At the r2SCAN level, ScW2C3 (P-6m2) shows an α²F-weighted log-average phonon energy from r2SCAN of 34.2 meV, a London magnetic penetration depth of the defect-free crystal from r2SCAN of 62 nm, a coherence length ξ of the defect-free superconductor calculated with the r2SCAN functional of 39 nm, a superconducting gap variation over the Fermi surface (r2SCAN) of 21 % and a r2SCAN product λ⟨ω²⟩ of EPC constant and mean square phonon frequency of 1560 meV².
According to r2SCAN, LiMg2GaTe4 (I-42m) has a magnetization M of 0.00 μB/atom.
At the rev-vdW-DF2 level, SnGeSeS (Pmn21) shows a volumetric mass density of 5.23 g/cm3 and an E_hull (compound itself excluded from the hull) of 11 meV/atom.
At the r2SCAN level, MgZrOsSn (F-43m) shows a volumetric mass density of 9.87 g/cm3, an E_hull (compound itself excluded from the hull) of 115 meV/atom and a cohesive energy E_c of 5.00 eV per atom.
At the r2SCAN level, Mg2BiN (P63/mmc) shows a magnetization M of 0.00 μB/atom.
At the r2SCAN with the gap of HSE06, with independent particles level, 3R β-copper(I) thiocyanate shows a largest principal static electronic refractive index n(0) of 2.41 and a Wemple–DiDomenico oscillator energy of 6.3 eV.
At the Boltzmann equation in r2SCAN level, rutile tin dioxide (P42/mnm) (temperature: 300) shows a κ_l,avg (300 K, phonon BTE, r2SCAN) of 46.13 W m-1 K-1, a minimum over directions of the r2SCAN lattice thermal conductivity (LTC) at 300 K of 39.26 W m-1 K-1, a κ_L,max/κ_L,min (r2SCAN, 300 K) of 1.5, an average frequency-normalised phonon broadening at 300 K at the r2SCAN level of 0.7 % and a r2SCAN BTE coherent share of κ_lat at 300 K of 0.00 %. In the lab, it shows a thermal conductivity of 0.302 W/(cm K), or 30.2 W/(m K) (ceramic, 310.5 K, 98 wt% SnO2, bulk density 6.56 g/cm3).
At the r2SCAN+rVV10 level, KCu3O2 (P-3m1) shows a modulus of rigidity of 10 GPa and a modulus of elasticity in tension of 26 GPa.